DFT results

PBE+D3 run on GaIn₃P₄ [R3m], (112̄0) slab, 4.1 Å film finished: ionization potential = 5.30 eV
PBE+rVV10L run on t-hafnium(IV) oxide, (100) slab, 5.4 Å film finished: ionization potential = 4.77 eV
PBE+D3(BJ) run on wurtzite gallium monophosphide [P6₃mc], (101̄0) slab, 10.0 Å film finished: ionization potential = 5.19 eV [measured: GaP (F-43m): ionisation energy 6.01 eV]
PBE+D4 run on Al₂InAsSb₂ [Cm], (010) slab, 4.4 Å film finished: ionization potential = 5.14 eV
GGA-PBEsol run on KRbS₃ [Cmc2₁], (100) slab, 14.7 Å film finished: ionization potential = 4.64 eV
r²SCAN run on AlIn₂PAs₂ [Cm], (010) slab, 6.3 Å film finished: ionization potential = 5.43 eV
PBE+D3(BJ) run on LiF [Fm-3m], (001) surface, 13.7 Å film finished: ionization potential = 7.78 eV [measured: LiF (Fm-3m): ionisation energy 12.3 eV (approximate; called work function, vacuum level to valence band top)]
HSE06@PBE run on Mg₂CaSb₂ [P3̄m1], (0001) slab, 14.9 Å film finished: ionization potential = 4.20 eV
GGA-PBEsol run on B₂NP [R3m], (112̄0) slab, 8.6 Å film finished: ionization potential = 4.86 eV
GGA-PBEsol run on YLu₂N₃ [Immm], (010) slab, 9.6 Å film finished: ionization potential = 3.33 eV
HSE06 run on PdLi₂H₄ [I4/mmm], (101) slab, 14.7 Å film finished: ionization potential = 6.29 eV
HSE06 run on ZnMgO₂ [P3m1], (112̄0) slab, 6.6 Å film finished: ionization potential = 6.96 eV